Q: What does r²SCAN give for Si on the Ga site next to Li on the Ga site in wurtzite GaN (space group No. 186) (charge 0, Cs symmetry, local vibrational mode: the 5th highest of 11, mostly of atoms other than the defect's Si and Li, in a phonon gap)?
A: The squared amplitude of the normalised mass-weighted eigenvector on one N atom at a distance of 1.73 Å from the defect Si is 0.42, the KE(N)/KE(mode) for N at 1.79 Å from defect Si (maximum over 3 such atoms) is 0.17, the KE(N)/KE(mode) for N at 1.97 Å from defect Li (higher ratio of 2 such atoms) is 0.08, the kinetic energy distribution (KED) fraction for the more weakly contributing of 2 N atoms located 1.97 Å from the defect Li is 0.07, the fraction of the mode's kinetic energy localized on the defect's Li atom is 0.05 and the fraction of the mode's kinetic energy on an N atom 1.79 Å from the defect's Si (2nd largest fraction among 3 such atoms) is 0.03.